Calculated properties

Task: estimate the DFT (r2SCAN) result for amorphous SiO2/HfO2 with an oxide layer of 75% Dy and 25% La (remark: a learned potential made the glass).
Answer: change in threshold voltage -0.403 V, thickness increment Δt 2.62 angstrom and energy per cation with respect to the bulk crystalline oxide -0.207 eV

Q: What does DFT (r2SCAN) give for amorphous SiO2/HfO2 with an oxide layer of 75% Zr and 25% Al (remark: a learned potential made the glass)?
A: The change in threshold voltage is -0.049 V, the thickness increment Δt is 2.48 angstrom and the energy per cation with respect to the bulk crystalline oxide is 0.452 eV.